Simulation summary

compound  symmetry  system  method  remark  result
rutile (titanium(IV) oxide)  -  Rh atom occupying a Ti lattice site (Rh_Ti), 0 charge state, S = 1/2, approximate C2h symmetry  PBEsol on HSE06 geometries  -  total spin population on the O atoms 0.48 electrons; total spin population on the Rh atoms 0.52 electrons; total spin population on the Ti atoms 0.00 electrons
PdCu  Pm-3m, #221  tensile axis ∥ [111], all other σij = 0  r2SCAN meta-GGA  past the first instability in r2SCAN  true stress in tension at 10% strain 14.3 GPa; true stress in tension at 12.5% strain 15.6 GPa; true stress in tension at 15% strain 16.4 GPa; true stress in tension at 17.5% strain 16.8 GPa; true stress in tension at 20% strain 16.8 GPa; true stress in tension at 22.5% strain 16.6 GPa